DFT results

gas-phase silylation Ti(N(CH3)2)3Cp + SiH4 → Ti(N(CH3)2)3(SiH3) + CpH
functional: transition-state theory with Eckart tunneling on r2SCAN-D4//ωB97X-D3(BJ)
remark: not checked against measurements
log10 of the rate constant in cm³ molecule⁻¹ s⁻¹ (100 °C, high-pressure limit): -44.1
log10 of the rate constant in cm³ molecule⁻¹ s⁻¹ (200 °C, high-pressure limit): -37.7
log10 of the rate constant in cm³ molecule⁻¹ s⁻¹ (300 °C, high-pressure limit): -33.4
log10 of the rate constant in cm³ molecule⁻¹ s⁻¹ (400 °C, high-pressure limit): -30.4

gas-phase reaction RuO4 + Si(CH3)(OSiH3)3 → RuO3(OSi(OSiH3)3)(CH3), second reactant: a molecular model of a methyl; surface modeled: a low-k organosilicate
functional: transition-state theory with Eckart tunneling on PW6B95-D3(BJ)//ωB97X-D3(BJ)
remark: not checked against measurements; spin-contaminated
log10 of the rate constant in cm³ molecule⁻¹ s⁻¹ (100 °C, high-pressure limit): -46.9
log10 of the rate constant in cm³ molecule⁻¹ s⁻¹ (200 °C, high-pressure limit): -40.1
log10 of the rate constant in cm³ molecule⁻¹ s⁻¹ (300 °C, high-pressure limit): -35.7
log10 of the rate constant in cm³ molecule⁻¹ s⁻¹ (400 °C, high-pressure limit): -32.5

Al(CH<sub>3</sub>)<sub>2</sub>Cl + SiH<sub>3</sub>N(CH<sub>3</sub>)<sub>2</sub> → Al(N(CH<sub>3</sub>)<sub>2</sub>)(CH<sub>3</sub>)Cl + SiH<sub>3</sub>CH<sub>3</sub> (ligand exchange, gas phase)
functional: transition-state theory with Eckart tunneling on CCSD(T)//ωB97X-D3(BJ)
remark: not checked against measurements; overstated, as the saddle lies below the reactants
log10 of the rate constant in cm³ molecule⁻¹ s⁻¹ (100 °C, high-pressure limit): -18.6
log10 of the rate constant in cm³ molecule⁻¹ s⁻¹ (200 °C, high-pressure limit): -18.2
log10 of the rate constant in cm³ molecule⁻¹ s⁻¹ (300 °C, high-pressure limit): -17.8
log10 of the rate constant in cm³ molecule⁻¹ s⁻¹ (400 °C, high-pressure limit): -17.6

GeCl<sub>4</sub> + SiH<sub>2</sub>Cl<sub>2</sub> → GeHCl<sub>3</sub> + SiHCl<sub>3</sub> (gas-phase ligand exchange)
functional: transition-state theory with Eckart tunneling on PW6B95-D3(BJ)//ωB97X-D3(BJ)
remark: not checked against measurements
log10 of the rate constant in cm³ molecule⁻¹ s⁻¹ (100 °C, high-pressure limit): -36.9
log10 of the rate constant in cm³ molecule⁻¹ s⁻¹ (200 °C, high-pressure limit): -32.2
log10 of the rate constant in cm³ molecule⁻¹ s⁻¹ (300 °C, high-pressure limit): -29.2
log10 of the rate constant in cm³ molecule⁻¹ s⁻¹ (400 °C, high-pressure limit): -27.1

the gas-phase ligand exchange RhCl(PF3)2 + Zn(C2H5)2 → Rh(C2H5)(PF3)2 + Zn(C2H5)Cl
functional: transition-state theory with Eckart tunneling on ωB97M-V//ωB97X-D3(BJ)
remark: not checked against measurements; overstated, as the saddle lies below the reactants
log10 of the rate constant in cm³ molecule⁻¹ s⁻¹ (100 °C, high-pressure limit): -9.6
log10 of the rate constant in cm³ molecule⁻¹ s⁻¹ (200 °C, high-pressure limit): -9.8
log10 of the rate constant in cm³ molecule⁻¹ s⁻¹ (300 °C, high-pressure limit): -10.7
log10 of the rate constant in cm³ molecule⁻¹ s⁻¹ (400 °C, high-pressure limit): -11.6

gas-phase abstraction Ti(N(CH3)2)4 + H → Ti(CH3NCH2)(N(CH3)2)3 + H2
functional: transition-state theory with Eckart tunneling on r2SCAN-D4//ωB97X-D3(BJ)
remark: not checked against measurements
log10 of the rate constant in cm³ molecule⁻¹ s⁻¹ (100 °C, high-pressure limit): -8.7
log10 of the rate constant in cm³ molecule⁻¹ s⁻¹ (200 °C, high-pressure limit): -8.8
log10 of the rate constant in cm³ molecule⁻¹ s⁻¹ (300 °C, high-pressure limit): -8.9
log10 of the rate constant in cm³ molecule⁻¹ s⁻¹ (400 °C, high-pressure limit): -8.9

TiI4 + SiH(CH3)3 → TiHI3 + SiI(CH3)3 (gas-phase ligand exchange)
functional: transition-state theory with Eckart tunneling on PBE0-D3(BJ)//ωB97X-D3(BJ)
remark: not checked against measurements
log10 of the rate constant in cm³ molecule⁻¹ s⁻¹ (100 °C, high-pressure limit): -25.5
log10 of the rate constant in cm³ molecule⁻¹ s⁻¹ (200 °C, high-pressure limit): -23.2
log10 of the rate constant in cm³ molecule⁻¹ s⁻¹ (300 °C, high-pressure limit): -21.7
log10 of the rate constant in cm³ molecule⁻¹ s⁻¹ (400 °C, high-pressure limit): -20.6

gas-phase abstraction Ir(EtCp)(chd) + CH3 → Ir(cyclo[C(CHCH3)CHCHCHCH])(chd) + CH4, chd: 1,3-cyclohexadiene
functional: transition-state theory with Eckart tunneling on ωB97M-V//ωB97X-D3(BJ)
remark: not checked against measurements
log10 of the rate constant in cm³ molecule⁻¹ s⁻¹ (100 °C, high-pressure limit): -18.2
log10 of the rate constant in cm³ molecule⁻¹ s⁻¹ (200 °C, high-pressure limit): -17.3
log10 of the rate constant in cm³ molecule⁻¹ s⁻¹ (300 °C, high-pressure limit): -16.6
log10 of the rate constant in cm³ molecule⁻¹ s⁻¹ (400 °C, high-pressure limit): -16.1

gas-phase reaction HF + Si(OSiH3)3 → H + SiF(OSiH3)3, second reactant: a molecular model of an E′ centre, which is a threefold Si with an unpaired electron; surface modeled: silica
functional: transition-state theory with Eckart tunneling on r2SCAN-D4//ωB97X-D3(BJ)
remark: not checked against measurements
log10 of the rate constant in cm³ molecule⁻¹ s⁻¹ (100 °C, high-pressure limit): -19.4
log10 of the rate constant in cm³ molecule⁻¹ s⁻¹ (200 °C, high-pressure limit): -18.1
log10 of the rate constant in cm³ molecule⁻¹ s⁻¹ (300 °C, high-pressure limit): -17.3
log10 of the rate constant in cm³ molecule⁻¹ s⁻¹ (400 °C, high-pressure limit): -16.6

gas-phase abstraction from AlF<sub>3</sub> by CH<sub>3</sub> to form AlF<sub>2</sub> and CH<sub>3</sub>F
functional: transition-state theory with Eckart tunneling on CCSD(T)//ωB97X-D3(BJ)
remark: this method's rates of abstraction were about tenfold off measurements
log10 of the rate constant in cm³ molecule⁻¹ s⁻¹ (100 °C, high-pressure limit): -42.4
log10 of the rate constant in cm³ molecule⁻¹ s⁻¹ (200 °C, high-pressure limit): -36.0
log10 of the rate constant in cm³ molecule⁻¹ s⁻¹ (300 °C, high-pressure limit): -31.8
log10 of the rate constant in cm³ molecule⁻¹ s⁻¹ (400 °C, high-pressure limit): -28.9

reaction of SiH<sub>3</sub>N(CH<sub>3</sub>)<sub>2</sub> with SiH<sub>4</sub> to form CH<sub>3</sub>N(CH<sub>3</sub>)SiH<sub>2</sub>SiH<sub>3</sub> and H<sub>2</sub> in the gas phase
functional: transition-state theory with Eckart tunneling on r2SCAN-D4//ωB97X-D3(BJ)
remark: not checked against measurements
log10 of the rate constant in cm³ molecule⁻¹ s⁻¹ (100 °C, high-pressure limit): -41.4
log10 of the rate constant in cm³ molecule⁻¹ s⁻¹ (200 °C, high-pressure limit): -35.6
log10 of the rate constant in cm³ molecule⁻¹ s⁻¹ (300 °C, high-pressure limit): -31.8
log10 of the rate constant in cm³ molecule⁻¹ s⁻¹ (400 °C, high-pressure limit): -29.0

gas-phase reaction Ru(chd)(CO)2 + B(OH)(OSiH3)2 → RuH(OB(OSiH3)2)(chd)(CO)2, second reactant: a molecular model of boron's hydroxyl; surface modeled: silica; chd: 1,3-cyclohexadiene
functional: transition-state theory with Eckart tunneling on PBE0-D3(BJ)//ωB97X-D3(BJ)
remark: not checked against measurements
log10 of the rate constant in cm³ molecule⁻¹ s⁻¹ (100 °C, high-pressure limit): -27.1
log10 of the rate constant in cm³ molecule⁻¹ s⁻¹ (200 °C, high-pressure limit): -24.9
log10 of the rate constant in cm³ molecule⁻¹ s⁻¹ (300 °C, high-pressure limit): -23.4
log10 of the rate constant in cm³ molecule⁻¹ s⁻¹ (400 °C, high-pressure limit): -22.3